GGA-PBEsol run on SrIr4Ga2Ge4, (001)-oriented slab, about 9 Å thick (on the ordered crystal's own axes), with Pb for the outermost Ge finished: mean distance to the nearest neighbour = 2.533 Å, height between the outermost atoms = 8.799 Å, distance from a replaced site to the nearest atom of the rest of the film = 2.839 Å
AM05 run on Pt2NiZn (I4/mmm), (100) surface, 9.7 Å film finished: density of states within about 0.2 eV of the Fermi level = 1.004 states/eV per atom, spin polarisation near the Fermi level = -57.49 %, largest spin moment on one atom = 0.718 μB
HSE run on ordered CdS0.5Se0.5 (#160), V_Cd^× center (site 2 of 8), 48-atom cell (remark: doubtful) finished: theoretical widest gap near the Fermi level = 1.297 eV, net spin moment of the cell = 0.000 μB
r²SCAN+rVV10 run on TaRu3IrCo3 (#115), Ta_Co^× center (next to 2 Co, 2 Ir, 6 Ru and 2 Ta), 32-atom cell finished: density of states within about 0.4 eV of the Fermi level = 1.066 states/eV per atom
HSE run on Ta4Mo (#166) finished: theoretical band gap = 0.0 eV
MACE-MPA-0 (machine-learned potential) run on PdPtNi2Ge2 (#11) finished: volume = 14 Å³ per atom
SevenNet-0 (machine-learned potential) run on CaY2Te3 (P-3m1), (11-20) surface, 10.9 Å film finished: surface energy = 0.4 J/m²
r²SCAN-L run on HfZr2Zn3 (#123), V_Zr^× center, 24-atom cell finished: density of states within about 0.4 eV of the Fermi level = 0.732 states/eV per atom
HSE run on Ba2CaAl2P4 (C2/m) finished: theoretical band gap = 1.1 eV
r²SCAN run on Co3Pd3HfGe4 (Pm) finished: volume = 14 Å³ per atom
r²SCAN+rVV10 run on 1T-SiTe2, Br_Te center, 1 in 18 (remark: doubtful: it includes the strain energy of another functional's geometry) finished: substitution energy = -1.2 eV
r²SCAN+rVV10 run on Ta4Mn (#87), (110) surface, 5.1 Å film finished: surface energy = 3.3 J/m²
PET-MAD-S 1.6 (machine-learned potential) run on RaPtBr6 (R-3m) finished: bulk modulus = 21 GPa
PBEsol+U run on BaNiO3 (#186), P_Ni center, 16.7% P finished: net spin moment of the cell = 1 μB
SevenNet-l3i5+D3(BJ) (machine-learned potential) run on ZnSiO3 (#30) finished: shear modulus (Hill average) = 88.46 GPa, Young's modulus (Hill average) = 229.8 GPa, Poisson's ratio (Hill average) = 0.299, longitudinal speed of sound in a polycrystal = 7.600 km/s, transverse speed of sound in a polycrystal = 4.070 km/s, elastic Debye temperature = 655.5 K
SOGGA run on WInO4 (C2/m) finished: theoretical band gap = 0.7 eV
HSE run on Ba2HfS2Se2 (#139), (100) surface, 4.9 Å film finished: mean distance to the nearest neighbour = 2.696 Å, distance between the film's outermost nuclei = 3.224 Å, shortest distance between two atoms = 2.381 Å
vdW-DF3-opt2 run on Pd2Au3Sn2 (#12), (100) surface, 9.2 Å film (remark: doubtful: it includes the strain energy of another functional's geometry) finished: surface energy = 1.0 J/m²
GGA-PBEsol run on Nb3Cu (#129), V_Nb^× center (next to 5 Cu and 4 Nb), 32-atom cell finished: density of states within about 0.4 eV of the Fermi level = 0.948 states/eV per atom
r²SCAN+SOC run on Ti4RuAlN2 (#187), Ir_Ru center, 1 in 4 finished: density of states within about 0.4 eV of the Fermi level = 0.521 states/eV per atom
r²SCAN run on L12 VNi3 finished: magnetic moment = 0.3 μB per atom
r²SCAN run on CuTiO3 (#2) finished: lattice constant a = 4.895 Å, lattice constant b = 5.101 Å, lattice constant c = 5.250 Å
GGA-PBEsol run on ZrIrSi (#62), (100) surface, 9.8 Å film finished: work function = 4.8 eV
HSE run on Al3In5P2Sb6 (Pm) (remark: doubtful: it includes the strain energy of another functional's geometry) finished: energy of mixing from Al4PSb3 and In4PSb3 in the R3m structure = 12.19 meV/atom
HSEsol run on CaHg2 (#191), (11-20) surface, 12.2 Å film finished: work function = 3.9 eV
r²SCAN+D3(BJ)-ATM run on Sr3ScIn12 (#123), V_In^× center (site 5 of 5), 32-atom cell, from the pure elements finished: formation energy = 0.9 eV
GAM run on MgScPd4Sn2 (R-3m), neutral Mg-on-Sc antisite, 32-atom cell, from the pure elements (remark: doubtful: it includes the strain energy of another functional's geometry) finished: formation energy = 0.6 eV
r²SCAN run on Zr2Ir2CoNiAl2 (P-4m2), neutral Co vacancy, 32-atom cell finished: density of states within about 0.4 eV of the Fermi level = 0.461 states/eV per atom, spin polarisation near the Fermi level = 21.16 %, largest spin moment on one atom = 1.476 μB
optB88-vdW run on CuAu-ordered CuInS2, Li_Cu center, 1 in 8 (remark: doubtful: it includes the strain energy of another functional's geometry) finished: substitution energy = -1.9 eV
HSE run on MgCuP (F-43m) finished: volume = 17 Å³ per atom
r²SCAN run on Ti4ZnInN2 (P-6m2) finished: lattice constant a = 3.043 Å, lattice constant c = 13.62 Å
r²SCAN run on NiAlSn (#216), V_Sn^× center, 24-atom cell, from the pure elements finished: formation energy = 2.9 eV